Calculated properties

Task: estimate the SevenNet-0 (machine-learned potential) result for In$_{4}$C$_{3}$ in R$\bar{3}$m.
Answer: V/N 16.7 Å^3/atom

Q: What does r²SCAN give for Ni$_{2}$GeSi in Pmc2$_{1}$ (uniaxial strain ∥ [100]: +0.8%)?
A: The V/N is 12.6 Å^3/atom.